First-principles data

Ba₂GaO₃Br (No. 129), at 9 GPa
functional: r²SCAN
conduction-band effective mass: 0.41 m_0

SrLa₂Se₂F₄ (No. 139)
functional: GGA-PBEsol
conduction-band effective mass: 0.50 m_0

Cs₂TaSBr₅ (No. 107)
functional: r²SCAN
remark: doubtful
conduction-band effective mass: 1.48 m_0

LiBaCa₃B₃N₆ (No. 166)
functional: r²SCAN
conduction-band effective mass: 0.41 m_0

La2GeCl2 (R-3m)
functional: vdW-DF-C09
remark: doubtful: the gap is so narrow that the bands may be inverted
conduction-band effective mass: 0.27 m_0

YIn₃AlN₅ (No. 44), on the lattice of ScIn3AlN5
functional: HSE06
conduction-band effective mass: 0.17 m_0

C₈H₇BrO₂ (No. 2)
functional: r2SCAN+D3(BJ)
remark: doubtful
conduction-band effective mass: 6.24 m_0

SrSbAsO₆ (No. 162)
functional: AM05
conduction-band effective mass: 0.52 m_0

Cs₂CaZn₂S₄ (No. 12), +2% uniaxial strain along [010], other dimensions held
functional: r2SCAN+D3(BJ)-ATM
remark: doubtful
conduction-band effective mass: 0.33 m_0

YPS (No. 11), -1% biaxial strain in the (010) plane
functional: GGA-PBEsol
conduction-band effective mass: 0.48 m_0

ScAl₂Ga₂N₅ (No. 5)
functional: GGA-PBEsol
remark: doubtful: it relaxed to a cell whose proportions differ from the given one's by over 8%
conduction-band effective mass: 0.48 m_0

C₇H₃ClN₂O₂ (No. 2), at 3 GPa
functional: r2SCAN+D3(BJ)-ATM
remark: doubtful
conduction-band effective mass: 5.42 m_0

C4MnNS5 (C2/c), at 2 GPa
functional: HSE06
conduction-band effective mass: 1.98 m_0

Hf₃TiO₈ (No. 166), at 4 GPa
functional: r²SCAN
conduction-band effective mass: 2.68 m_0

CdHgZn₆Te₈ (No. 8), -3% uniaxial strain along [010]
functional: GGA-PBEsol
conduction-band effective mass: 0.06 m_0

BaPdO3 (P63/mmc)
functional: N12
conduction-band effective mass: 1.09 m_0